Calculated properties

[DFT (PBE)] Al1 Ru2 Ta1 in P4/mmm, tetragonal: mean density of states in a window of roughly ±0.4 eV centred on E_F = 0.254 states/eV per atom
[DFT-LDA] Al1 Cu3 In2 O6(010) surface in C2/m, monoclinic, 14.4 Å thick layer: ionization energy = 4.60 eV
[DFT (PBE)] Heusler MnNi₂Ge(110) surface, 6.2 Å thick layer: magnetization M = 1.10 Bohr magnetons per atom
[r²SCAN+rVV10] Cd2 Mg1 O6 Pb3 in Imm2, orthorhombic: formation energy per atom = -1.31 eV atom⁻¹
[DFT (PBE)] Zr in Fm-3m, (111) surface, 10.3 Å film: specific surface energy = 1.52 J m⁻²; vs experimental value: Zr (α (hcp), P63/mmc): mean surface energy = 1.9 J/m²
[r2SCAN meta-GGA] Mo1 N2 Nb1 in Pmm2, orthorhombic, neutral N vacancy defect (next to 2 Mo and 4 Nb), supercell size: 32 atoms: mean density of states in a window of roughly ±0.4 eV centred on E_F = 0.374 states/eV per atom
[PBE+rVV10L] chalcopyrite CuInSe2 in I-42d: computed ε(lowest unoccupied) − ε(highest occupied) = 0.000 eV
[DFT (PBEsol)] In1 N5 Sc3 Y1 in Cm, monoclinic, neutral Sc vacancy defect (site 1 of 3), supercell size: 30 atoms: total spin magnetic moment of the cell = 0.904 Bohr magnetons, largest on-site spin moment = 0.110 Bohr magnetons
[PBE+D3(BJ)] Re1 S1 Se1 in R3m, rhombohedral: mean density of states in a window of roughly ±0.2 eV centred on E_F = 0.687 states/eV per atom, average v_F = 3.537 10⁵ m/s
[DFT (PBE)] ordered Hf₀.₇₅Ti₀.₂₅O₂ in Fmm2, orthorhombic: computed band gap E_g = 3.45 eV
[LAK] Ir1 Ru5 in R32, rhombohedral, Pt atom occupying an Ir lattice site, site fraction 1/4: mean density of states in a window of roughly ±0.4 eV centred on E_F = 0.820 states/eV per atom
[WC] α-quartz GeO2 in P3121 (remark: doubtful: it includes the strain energy of another functional's geometry): formation energy per atom = -1.61 eV atom⁻¹; vs experimental value: formation enthalpy = -131.7 kcal/mol (quartz type)
[r2SCAN meta-GGA] thallium lead triiodide(110) surface in Cmcm, orthorhombic, 4.4 Å thick layer: average nearest-neighbor distance = 3.170 Å, film thickness (nucleus to nucleus) = 3.163 Å, closest atom–atom distance = 3.099 Å
[r²SCANh] cuprite-type argentous oxide, neutral O vacancy defect, supercell size: 48 atoms: computed max. energy gap near E_F = 1.550 eV, computed ε(lowest unoccupied) − ε(highest occupied) = 1.550 eV; vs experimental value: undoped Ag2O (Pn-3m): band gap = 1.2 eV (300 K)
[DFT (PBE)] As1 Ga3 Sb2(010) surface in Imm2, orthorhombic, 19.0 Å thick layer: ionization energy = 4.54 eV
[WC] Pd5Ni in P-3m1, (10-10) surface, 4.8 Å film: work function = 5.14 eV
[r2SCAN meta-GGA] PbCaH4 in Pmn21: formation energy per atom = -0.10 eV atom⁻¹
[DFT (PBE)] carbon, O substitutional in a sheet, site fraction 1/32: ionization energy = 3.93 eV
[PW91] ordered Ga₀.₇₅Al₀.₂₅As in Cm, monoclinic (remark: doubtful: it includes the strain energy of another functional's geometry): formation energy per atom = -0.40 eV atom⁻¹
[DFT-LDA] metallic lithium, (112̄0) surface slab, slab thickness of about 8 Å: mean density of states in a window of roughly ±0.2 eV centred on E_F = 0.563 states/eV per atom
[r2SCAN meta-GGA] C4 Ge1 Si4 Sn1 in Cm, monoclinic (remark: doubtful): mean density of states in a window of roughly ±0.4 eV centred on E_F = 0.095 states/eV per atom
[DFT (PBE)] boron antimonide, (110) surface slab, approximately 8 Å thick, with N on the outermost Sb sites: average nearest-neighbor distance = 1.732 Å, distance between the outermost atomic planes = 5.352 Å, distance from a substituted site to the nearest host atom in the film = 1.385 Å
[DFT (PBEsol)] Al2 La1 Pd2(100) surface in P4/nmm, tetragonal, 6.6 Å thick layer: mean density of states in a window of roughly ±0.2 eV centred on E_F = 0.704 states/eV per atom
[DFT (PBE)] Mo3Al in Immm, (010) surface, 6.6 Å film: mean density of states in a window of roughly ±0.2 eV centred on E_F = 0.907 states/eV per atom